1. SiC2N4 [No. 224], gallium substitutional on carbon (Ga_C), 1/16 substitution: DFT (r2SCAN) lattice parameter a 6.612 angstrom, mean dopant-site bond length (CN = 2) 1.682 angstrom, volume change per atom -1.402 %
2. ZrSHBr, atomically thin sheet: DFT (r2SCAN) lattice parameter a 3.568 angstrom, vertical distance between the top and bottom atoms 3.523 angstrom
3. Mg4Zn3 [No. 191]: DFT (r2SCAN) lattice parameter a 5.142 angstrom, cell parameter along the c axis 5.581 angstrom
4. Fe3Al4 [No. 12]: DFT-PBEsol lattice parameter a 9.996 angstrom, b 7.430 angstrom, cell parameter along the c axis 7.667 angstrom
5. Zr6N5 [C2/m], O substituting for N (site 1 of 3), 1 in 15: DFT (r2SCAN) lattice parameter a 5.624 angstrom, b 9.739 angstrom, cell parameter along the c axis 5.621 angstrom, mean dopant-site bond length (CN = 6) 2.344 angstrom, volume change per atom -0.136 %
6. CaZnSi [No. 194], nickel substitutional on zinc (Ni_Zn), 1/8 substitution: DFT (r2SCAN) lattice parameter a 4.142 angstrom, cell parameter along the c axis 8.462 angstrom, mean dopant-site bond length (CN = 3) 2.287 angstrom, volume change per atom -0.470 %
7. Sb3Te2 [No. 166]: DFT (r2SCAN) lattice parameter a 4.225 angstrom, cell parameter along the c axis 31.42 angstrom, calculated density 6.364 g/cm3, mean nearest-neighbor separation 2.994 angstrom, minimum interatomic distance 2.902 angstrom
8. hexagonal GdInO3, gallium substitutional on indium (Ga_In), 1/6 substitution: DFT-PBEsol lattice parameter a 6.292 angstrom, cell parameter along the c axis 12.20 angstrom, mean dopant-site bond length (CN = 5) 1.971 angstrom, volume change per atom -2.049 %
9. Cd3Hg4ZnTe8 [No. 6]: DFT (r2SCAN) lattice parameter a 7.973 angstrom, b 4.605 angstrom, cell parameter along the c axis 15.26 angstrom
10. NbAuAl2 [P4/mmm]: DFT (r2SCAN) lattice parameter a 4.140 angstrom, cell parameter along the c axis 3.757 angstrom
11. Nb4BSi [No. 124], vanadium substitutional on niobium, 1/16 substitution: DFT (r2SCAN) lattice parameter a 5.971 angstrom, cell parameter along the c axis 4.983 angstrom, volume change per atom -1.270 %
12. Sc3Ru2Ir, (10-10) slab, t_film ≈ 8 Å, surface ∥ parent {211}_cubic: DFT-PBEsol lattice parameter a 4.487 angstrom, b 10.97 angstrom, mean nearest-neighbor separation 2.631 angstrom, vertical distance between the top and bottom atoms 6.439 angstrom